{"formula": "bare amorphous HfO2", "case": "C atom (bonded to 3 H and O) of intact adsorbed MeOH, coverage 0.84 per nm²", "xc": "r²SCAN ΔSCF on r²SCAN+rVV10 geometries", "remark": "its lab check passed, but had no case like this; one small patch, and a learned potential made the glass; at best metastable, as a reacted form is lower", "C 1s binding energy (referenced to the vacuum level of the adsorbate-free surface, calibrated to one measured line) [eV]": 292.16}
{"formula": "4H-SiC", "sg": "P63mc", "case": "Cl on C's site next to vanadium (V, which isn't a vacancy) on Si's site, 4H polytype, charge +1, spin 3/2, on the quasi-cubic site of C and the quasi-cubic site of Si, about Cs symmetry, nucleus: C with 4 Si at 1.86 to 1.89 Å, 6.65 Å from the atom with the most spin, mean of 2 alike", "xc": "PBEsol on HSE06 geometries", "isotropic ¹³C hyperfine coupling constant [MHz]": 12.5, "¹³C anisotropic hyperfine parameter b (A∥ = a + 2b) [MHz]": 0.35, "net unpaired spin inside the atomic Voronoi polyhedron [electrons]": 0.015}
{"formula": "OH- and H-passivated Si(100)-2×1 (one of each per dimer, OH lining one side of the row and H the other)", "case": "O atom (in a molecule with no bond to the surface; bonded to C; accepting an H bond from O) of intact adsorbed CF3COOH, coverage 0.85 per nm²", "xc": "r²SCAN on r²SCAN+rVV10 geometries", "remark": "the surface is metastable, as it has a lower form; at best metastable, as a reacted form is lower; less sure, as electrons probably drifted into a level that the hole pulls down", "O Bader charge (core-hole state, incl. hole charge) [e]": -0.69, "screening electrons gained by the adsorbate with the core hole (Bader count, which overstates charge transfer)": 0.10}
{"formula": "monoclinic ZrO2", "case": "Au substitutional on Zr, charge 0, spin 1/2, about C1 symmetry, nucleus: O with 3 Zr at 2.08 to 2.18 Å, 2.71 Å from the atom with the most spin", "xc": "r²SCAN on HSE06 geometries", "remark": "this charge is never the stable one; in a test radical the isotropic part was over 25% off the all-electron value", "isotropic hyperfine parameter a for ¹⁷O [MHz]": -3.78, "anisotropic part b of the ¹⁷O hyperfine interaction (A∥ = a_iso + 2b) [MHz]": -4.51}
{"formula": "amorphous InGaZnO4 with 6.9 OH/nm²", "case": "band of the O-H stretch of weakly hydrogen-bonded OH bonded to In and Zn (one mode per cell) at the reacting site after the step O-H* + O-SiH2(NHtBu)* → (O)2SiH2* + tBuNH2 (earlier: SiH2(NHtBu)2 binds at O-H and loses NHtBu as tBuNH2), 1.2 nm² cell", "xc": "PBEsol", "remark": "not checked against measurements; one small patch, and a learned potential made the glass; the product may have lower forms; rough, from few k-points", "infrared band strength per cell, summed over the two in-plane axes [km/mol]": 400}
{"formula": "bare (111)-oriented aluminum surface", "case": "C atom (in C5H5; bonded to H and 2 C, and to Al of the surface) of the adsorbed product of the step RuCp2 → Ru(C5H5)* + C5H5*, coverage 0.91 per nm²", "xc": "r²SCAN ΔSCF on r²SCAN+rVV10 geometries", "remark": "its lab check passed, but had no case like this; the product may have lower forms", "EB(C 1s) (EF = 0, calibrated to one experimental line) [eV]": 284.26}
{"formula": "F-terminated α-quartz SiO2(0001) (9.7 F/nm²)", "case": "etch step (*O)SiF3 + H(g) → *O• + SiHF3(g) (H• breaking the last Si-O back bond, from the Si side; once the site has reacted with 1 HF), 1.44 nm² cell", "xc": "HSE06-D3(BJ)//r²SCAN+rVV10 with a CCSD(T) cluster correction", "remark": "not checked against measurements", "ΔE_ads prior to reaction (< 0 when bound) [eV]": 0.00, "energy of the separated products relative to the separated reactants [eV]": 2.20, "ΔE (separated reactants → adsorbed products) [eV]": 1.81, "desorption energy of the gas-phase product [eV]": 0.39}
{"formula": "α-Al2O3", "case": "complex formed by a N substitutional on O and a Zn substitutional on Al, charge -1, spin 1/2, about C1 symmetry, nucleus: O with 3 Al at 1.81 to 1.91 Å and 1 Zn at 2.19 Å, 2.67 Å from the atom with the most spin", "xc": "PBEsol on HSE06 geometries", "isotropic hyperfine parameter a for ¹⁷O [MHz]": -10.4, "anisotropic part b of the ¹⁷O hyperfine interaction (A∥ = a_iso + 2b) [MHz]": -5.12, "¹⁷O CQ [MHz]": 2.34, "net unpaired spin inside the atomic Voronoi polyhedron [electrons]": 0.030}
{"formula": "amorphous indium zinc oxide with an atomic In:Zn ratio of 2:1", "case": "In atom (bonded to 6 O; 3.31 Å from the defect) at interstitial H (charge -1; as a hydroxyl; nearest metals Zn at 2.2 Å, In at 2.3 Å, In at 2.4 Å, In at 2.6 Å and Zn at 2.7 Å)", "xc": "HSE06 on r²SCAN geometries", "remark": "such values missed their lab check, which had only other elements; a learned potential made the glass; it may ionize in a larger cell; metals trap two of the electrons, and in HSE06 such forms are almost never as stable as charge +1; includes a lasting rearrangement of the glass", "¹¹⁵In C_Q [MHz]": -115}
{"formula": "cassiterite (SnO2)", "case": "Hg substitutional on Sn, in its lowest form at each charge", "xc": "DD-r²SCAN", "remark": "the supercell may bias an open shell's anisotropy; not checked against measurements", "minimum principal component of the elastic dipole tensor, charge state -1, Fermi level at the valence band maximum (positive for expansion) [eV]": 8.1, "median eigenvalue of Pij for q = -1 and EF = Ev (positive = lattice expansion) [eV]": 8.6, "largest principal elastic dipole component, q = -1, Fermi level referenced to and set at the VBM (positive sign for lattice dilation) [eV]": 17.4}
{"formula": "fluorinated (111) facet of bixbyite In2O3 carrying 3.4 F per square nanometre", "case": "reaction In* + 3 F* + NMe3(g) → In vacancy + InF3(NMe3)(g) at a top In atom (originally bonded to 3 O and 3 F), 1.78 nm² cell", "xc": "RPBE//r²SCAN+rVV10", "remark": "not checked against measurements", "energy change of the overall reaction per etched atom [eV]": 2.68}
{"formula": "MgZn7Se8", "sg": "F-43m", "case": "Ti on Zn's site, an ordered alloy, on the 4b site with 4 Se neighbours at a mean 2.47 Å, in the growth that favours it most, with chemical potentials relative to the elements of -0.95 eV for Ti and -0.01 eV for Zn", "xc": "r²SCAN with HSE06 band edges", "remark": "not checked against measurements", "charge-state +2 formation energy (EF at the VB maximum) [eV]": -1.21, "charge-state +1 formation energy (EF at the VB maximum) [eV]": -0.49, "charge-state 0 formation energy (EF at the VB maximum) [eV]": 1.03, "midgap formation energy [eV]": 0.75}
{"formula": "3-atom iron cluster supported on the bare (10-10) surface of wurtzite ZnO", "case": "lowest form found, unreacted with the surface", "xc": "r²SCAN+rVV10", "remark": "this method missed its lab check; rests on an intact structure that is metastable against reacting with the surface", "cluster binding energy per atom vs. separated adatoms on the surface (positive = bound) [eV]": 0.41, "dissociation energy for loss of one atom as an isolated adatom [eV]": 0.70, "formation energy per metal atom (reference: bulk metal) [eV]": 1.84, "binding energy per atom relative to free atoms (positive = bound) [eV]": 3.04}
{"formula": "single V adatom on suspended monolayer 1H (trigonal prismatic) MoS2 with one Mo site occupied by Re", "xc": "HSE06+rVV10 on r²SCAN+rVV10 geometries", "remark": "the same calculation in r2SCAN+rVV10 missed its lab check", "ETS (through-sheet penetration, free atom = 0) [eV]": -1.11, "energy difference between the penetration transition state and an adatom on the pristine sheet, positive if the transition state is higher [eV]": 0.90}
{"formula": "a shorted capacitor of tetragonal (P4mm) BaTiO3 (001) between Pt(001) electrodes", "case": "17 cation planes thick, ending in BaO, fcc Pt strained to fit the film, abrupt single-domain model, with Ca in place of all the outermost cations at its top interface, polarized away from the top interface, planes counted from the interface that the polarization points away from", "xc": "r²SCAN+rVV10", "remark": "not checked against measurements", "out-of-plane polar off-centering of cations relative to anions in cation plane 13 [Å]": 0.14, "out-of-plane polar off-centering of cations relative to anions in cation plane 14 [Å]": 0.15, "out-of-plane polar off-centering of cations relative to anions in cation plane 15 [Å]": 0.15, "out-of-plane polar off-centering of cations relative to anions in cation plane 16 [Å]": 0.14, "out-of-plane polar off-centering of cations relative to anions in cation plane 17 [Å]": 0.17}
{"formula": "SiH3Cl adsorbate on Co/Si-terminated CoSi(100) with a preadsorbed Me-amd density of 3.2 nm⁻²", "case": "1.56 nm² cell, Me-amd: N,N'-dimethylacetamidinate", "xc": "r²SCAN+rVV10//rev-vdW-DF2", "remark": "the same calculation in rev-vdW-DF2 missed its lab check on clean surfaces; the surface itself rearranges; the layer rearranges into a higher form than its reference, and a lower one may exist; it may split as it lands; the layer has a lower arrangement that the search missed; the slab's lower magnetic state isn't used; the clean surface's cell may differ in width", "change in adsorbate binding energy from the clean surface (positive = weakened, negative = strengthened) [eV]": 1.06}